compound	symmetry	case	functional	remark	result
gas-phase dissociation MgCpPh → MgPh + Cp	-	-	r²SCAN-D4//ωB97X-D3(BJ)	not checked against measurements	bond dissociation energy at 0 K 3.46 eV
ruthenium monosilicide	Pm-3m, no. 221	solute Au atoms, chemical-potential range limited by precipitation of the pure elements or by vacancies forming spontaneously, without other compounds as competing phases	r2SCAN meta-GGA	this method missed its lab check; may not be converged with the cell's size; this route is in doubt	equilibrium activation energy of diffusion by Ru vacancies, from its most stable site (Ru-rich) 4.86 eV; equilibrium activation energy of diffusion by Si vacancies, from its most stable site (Ru-rich) 2.38 eV; equilibrium activation energy of diffusion by Ru vacancies, from its most stable site (Si-rich) 4.05 eV; equilibrium activation energy of diffusion by Si vacancies, from its most stable site (Si-rich) 2.66 eV
AlSc	Pm-3m, no. 221	freestanding NW (wire axis ∥ [100], D = 0.47 nm), longitudinal transport at 300 K, one 3-atom Al₂Sc unit per period	r2SCAN meta-GGA	not checked against measurements; the relaxation wasn't fully converged; magnetic here, unlike the bulk, perhaps spuriously	ballistic conductance (Fermi level shifted by -0.2 eV) 2.34 G₀; ballistic conductance (Fermi level shifted by -0.1 eV) 2.50 G₀; ballistic conductance (Fermi level shifted by +0.1 eV) 2.50 G₀; ballistic conductance (Fermi level shifted by +0.2 eV) 2.47 G₀
cluster of 4 Sn atoms on a MoSe₂ monolayer	-	most favorable adsorption geometry found, cluster unreacted with the surface	rev-vdW-DF2	the same calculation in r2SCAN+rVV10 missed its lab check; a much lower form may have been missed; the program warned about an electronic state; the heaped form may be barely stable, or a saddle; the flat form isn't level	binding energy per atom against free atoms (positive if bound) 2.53 eV
Zn-for-Ta substitution in amorphous Ta₅₀C₂₅N₂₅	-	site average	RPBE on r²SCAN geometries	not checked against measurements; a learned potential made the glass; only 2 sites gave a value; sites were chosen for an easy hop of the host's atom	barrier to hop into a neighbouring Ta vacancy 0.08 eV
the reaction CH3OH* → CH3* + OH* on Ir(111) precovered with 1.9 (Cp) per nm²	-	1.61 nm² cell	rev-vdW-DF2	the layer has a lower arrangement that the search missed	C-O distance in the transition state (breaking bond) 2.11 Å; magnitude of the transition state's imaginary frequency (rigid slab) 532 cm-1; net Bader charge on the adsorbate in the transition state -0.27 e; zero-point correction to the forward barrier -0.10 eV
amorphous phase of In-Ga-Zn-O with 2:3:1 cation stoichiometry	-	no defects, quench #3	LAK ΔSCF on r²SCAN geometries	such values missed their lab check; a learned potential made the glass	change in the mean binding-energy difference O 1s less In 3d (relative to crystalline In2O3) 0.20 eV; change in the mean binding-energy difference O 1s less Ga 2p (relative to crystalline β-Ga2O3) -0.22 eV; change in the mean binding-energy difference O 1s less Zn 2p (relative to crystalline ZnO) -0.36 eV
cyclo[CH(SiCl)CHCHCHCH] adsorbed on Si-terminated HfSi(210) (axes b < c < a)	-	-	rev-vdW-DF2	-	longest C-C bond length within the adsorbate 1.49 Å
perovskite SrZrO₃ with 1 Mg_Zr and 1 W_Zr substitutions in 8 formula units	-	stress-free P-1 structure, most stable ordering found, pseudocubic frame with a ≤ b ≤ c	GGA-PBEsol	the same calculation in PBEsol on the r2SCAN+rVV10 structure missed its lab check	optical permittivity along a 4.68; optical permittivity along b 4.70; optical permittivity along c 4.67
gaseous CuCl(SMe2)	-	name: chloro(dimethyl sulfide)copper	binary-encounter-Bethe (BEB) theory on G0W0 levels//ωB97X-D3(BJ)	not checked against measurements	peak total electron-impact ionization cross section 16.2 Å²; electron energy at the peak of the ionization cross section 86 eV
single Cu adatom on the Ta(110) surface alloy with 25 at.% Mn in the outermost layer	-	-	r²SCAN+rVV10	this method missed its lab check on metal adatoms; the clean slab's structure differs between functionals; the added element's arrangement is assumed	adsorption energy from the free atom (negative if bound) -4.082 eV
rearranged form of bare monoclinic ZrO2(001), after replacing 2.8 O per nm² by S	-	surface unit cell of 1.07 nm²	HSE06//r²SCAN+rVV10	-	highest occupied level of the slab's upper half (relative to vacuum) -7.58 eV; lowest unoccupied level of the slab's upper half (relative to vacuum) -3.84 eV
ditantalum carbide	P-3m1, no. 164	Os diffusing by the vacancy mechanism, occupying the Ta lattice site, associated with a missing Ta atom	optB86b-vdW on r²SCAN geometries	not checked against measurements; activation energies built on it missed their lab check	migration barrier (within the (001) plane) 3.15 eV; upper bound on the migration barrier (in all three dimensions) 3.68 eV; top of the highest hop in which the guest moves (above the lowest guest-vacancy pair) 3.02 eV
Ir_3 cluster on Si(100)-(2×1) with H on both dimer atoms, one apiece	-	putative global minimum, including any reaction with the surface	rev-vdW-DF2	the same calculation in r2SCAN+rVV10 missed its lab check; may include a change of the surface itself; an atom lies within the surface; it reacts with the surface, and a lower structure may well be missing	energy per atom relative to the bulk metal 1.00 eV; binding energy per atom against free atoms (positive if bound) 6.71 eV
step HCHO* → HCO* + H* on p-cymene-precovered Ru(0001) (0.6 p-cymene/nm²)	-	1.59 nm² cell, cymene: p-cymene	optB88-vdW//rev-vdW-DF2	not checked against measurements; an adsorbed state may be short-lived	reaction energy (each species adsorbed separately) -0.21 eV
single niobium adatom at a close-packed step of Ag(100)	-	-	GGA-PBEsol	the same calculation in r2SCAN+rVV10 missed its lab check on metal adatoms; the adatom is metastable, as it's lower once it enters or rearranges the surface	adsorption energy at the step's foot, from the free atom (negative if bound) -4.101 eV
ferroelectric o-phase (Pca21) Hf₀.₅Zr₀.₅O₂ (001) layer between two grounded Ti-terminated TiN (111) contacts	-	single-domain ordered alloy with 8 cation layers, abrupt contacts to rock-salt TiN strained to the film's lattice, zero of polarization at cubic fluorite, polarized toward the top contact, where 1/2 N is added per outermost cation	r²SCAN+rVV10	the same calculation in HSE06 missed its lab check; a band edge is near the Fermi level in r2SCAN+rVV10, so carriers may spill into the film; electrons in the film probably pin an interface's barrier	electron barrier (interface that the polarization points toward) 0.25 eV
amorphous Ga-Zn oxide (Ga:Zn = 2:1)	-	Ga atom (neighbours O at 1.80, 1.87, 1.88 and 1.88 Å; nearest metal Ga at 2.87 Å; 2.11 Å from the defect) at an O vacancy (charge +2; the missing O was bonded to 2 Ga and 2 Zn; nearest metals Ga at 2.1 Å, Zn at 2.2 Å, Ga at 2.4 Å, Ga at 3.5 Å and Zn at 3.5 Å)	LAK ΔSCF on r²SCAN geometries	not checked against measurements; a learned potential made the glass; includes a lasting rearrangement of the glass; without the cell's charged background, about 0.2 eV higher per unit of positive charge	core-level Ga 2p binding-energy shift (relative to its element's mean in the defect-free film) 0.44 eV
a Ge dangling bond (backed by three Ge) with added NH2 near the interface of GeO2 on Ge(001)	-	1.4 Å into the Ge from interface 2	r2SCAN meta-GGA	one site in one model; the site was built around H, so may be tight; a lower structure may be missing; the passivant also bonds to other atoms; its depth differs with its charge; not checked against measurements	passivation reaction energy (negative if exothermic) exchanging atoms with N2 molecules and H2 molecules (Fermi level at mid-gap of Ge) -1.29 eV; passivation reaction energy (negative if exothermic) from NH3, releasing 1/2 H2 (Fermi level at mid-gap of Ge) -0.30 eV
first transition state in the aqueous cleavage of the Si-O bond of Si(CH3)3-OH (a cluster model of a low-k organosilicate) by water (helped by H3PO4)	-	3 further explicit waters, etchant at 1 mol/L, associative path; at this point: Si-O forms and H transfer	ωB97M-V/SMD//B3LYP-D4	-	Si-O Wiberg bond order (bond to the leaving group) 0.45; intrinsic atomic orbital charge on the central Si 1.52 e; intrinsic atomic orbital charge on the leaving O -0.71 e; Si-O Wiberg bond order (forming bond) 0.20
ordered In₀.₅Al₀.₅P	P-4m2, no. 115	Ge(P)	HSE06 hybrid DFT	not checked against measurements	highest stable charge 1 e; lowest stable charge -1 e
a shorted capacitor of polar (Pca21) ZrO2 (001) between Ti-ended TiN(111) electrodes	-	8 cation planes thick, rock-salt TiN strained to fit the film, abrupt single-domain model, polarization counted from cubic fluorite, polarized from bottom to top, with one O moved from the film's outermost layer into the electrode at the bottom interface, one per 80 Å², neutral cell, planes counted from the interface that the polarization points away from	r²SCAN+rVV10	not checked against measurements; an electrode reconstructed; the defect may be spread over several sites	density of states at the Fermi level in cation plane 1 0.15 per eV per cation; density of states at the Fermi level in cation plane 2 0.026 per eV per cation; density of states at the Fermi level in cation plane 3 0.0037 per eV per cation; density of states at the Fermi level in cation plane 4 0.0010 per eV per cation; density of states at the Fermi level in cation plane 5 0.0035 per eV per cation; density of states at the Fermi level in cation plane 6 0.038 per eV per cation
wurtzite ZnO alloyed with Ca at 25% of the cation sites	-	(0001) layer, -3% biaxial strain, one quasi-random Zn₃₆Ca₁₂O₄₈ structure, lowest polarization-inversion path found with no constraint on the path, 48 formula units	r²SCAN+rVV10	-	volume per cation site (at the transition state) 25.50 Å³; c/a ratio (at the transition state) 1.685; theoretical band gap (at the transition state) 1.70 eV
F-terminated Ge(110) (one F per surface Ge atom)	-	etch step (*Ge)(*GeF)2GeF + HCl(g) → (*Ge)(*GeF)GeClF + *GeHF (HCl breaking the Ge-Ge chain bond), 1.36 nm² supercell	r²SCAN+rVV10	-	change in the cell's outward dipole (at the transition state, from the surface before the step) 0.30 e Å; Hirshfeld charge of the reacting Cl atom (at the transition state) 0.10 e; Hirshfeld charge of the reacting H atom (at the transition state) 0.04 e; change in the cell's outward dipole (with the products adsorbed, from the surface before the step) 0.11 e Å